DFT results

Cu₂HfI₆ (Pc), (010)-oriented surface
functional: r2SCAN+rVV10
surface energy: 0.38 J/m²